DFT-r2SCAN run on Zn impurity at the bcc-Mo Σ11(332)[1-10] STGB, Mo-site substitution at the loosest site, GB area per solute 0.93 nm² (remark: this method missed its lab check) finished: segregation energy from a substitutional site in bulk Mo (negative if bound) = -0.19 eV